Computed values

crystal & symmetry & system & measured & functional & remark & result \\
\hline
TiPN$_3$ & Amm2, No. 38 & - & - & DFT (LDA) & - & formation energy -1.32 eV per atom \\
Bi$_2$FeAlO$_6$ & P4/mmm, No. 123 & - & - & DFT (r2SCAN) & doubtful & largest spin moment on one atom 2.224 μB \\
In$_2$GaP$_3$ & Cm, No. 8 & - & - & MACE-MPA-0 (machine-learned potential) & - & lowest optical phonon at the zone centre (negative if imaginary) 59.05 cm⁻¹ \\
CaLa$_2$ZrO$_6$ & P2$_1$/c, No. 14 & - & - & DFT (PBEsol) & doubtful & electron effective mass 1.08 electron masses \\
PbHgSTe & P4/mmm, No. 123 & - & - & DFT (PBE) & - & density of states within about 0.2 eV of the Fermi level 0.342 states/eV per atom; mean Fermi velocity 6.599 10⁵ m/s \\
YNbO4 & Cmmm & at 3 GPa & YNbO4 (C2/c) at ambient pressure: optical gap 4.4 eV (luminescence excitation spectrum) & DFT (PBE) & - & calculated band gap 2.29 eV \\
HgGeSe$_2$ & Pmn2$_1$, No. 31 & - & - & DFT (PBE) & doubtful: it relaxed to a cell whose proportions differ from the given one's by over 8% & volume 26.3 Å³ per atom \\
NaFeO2 & C2/m & +2% biaxial strain in the (001) plane, other dimensions held & unstrained NaFeO2 (β, Pna21): ordered moment 4.2 μB (for Fe, 290 K) & DFT (PBEsol) & - & largest spin moment on one atom 3.672 μB; energy relative to the unstrained cell 7.683 meV/atom; mean in-plane stress, positive in tension 5.974 GPa \\
CdNi$_3$O$_4$ & C2/m, No. 12 & [100]–[001] shear strain: +0.75% & - & SevenNet-l3i5 (machine-learned potential) & - & energy relative to the unstrained cell 0.091 meV/atom; shear stress 0.385 GPa \\
Ni$_3$Ag$_2$CuSn$_2$ & Pmm2, No. 25 & (001) biaxial strain, ε = +1% & - & DFT (PBEsol) & - & volume 14.5 Å³ per atom \\
rhombohedral indium sesquioxide & - & (0001) biaxial strain, ε = -2% & - & PET-OMat-S+D3(BJ) (machine-learned potential) & - & energy relative to the unstrained cell 9.591 meV/atom; mean in-plane stress, positive in tension -5.955 GPa \\
CoAuSn$_8$ & C222, No. 21 & -3% strain along [100], no Poisson relaxation & - & LDA (VWN) & - & density of states within about 0.2 eV of the Fermi level 0.389 states/eV per atom \\
NaAgO$_2$ & C2/m, No. 12 & [010]–[100] shear strain: +3% & - & DFT (PBEsol) & - & calculated smallest direct gap 1.043 eV \\
BeCdNCl & P3m1 & - & - & GW (G0W0 from PBE) & - & calculated band gap 1.23 eV \\
Ti$_4$MoC$_5$ & R$\bar{3}$m, No. 166 & +1.5% strain applied along the [0001] axis & - & DFT (PBE) & - & density of states within about 0.2 eV of the Fermi level 0.241 states/eV per atom; energy relative to the unstrained cell 3.016 meV/atom; uniaxial stress, positive in tension 6.562 GPa \\
CsCl-type CoTi & - & - & - & PET-OMat-S (machine-learned potential) & - & volume 13.3 Å³ per atom \\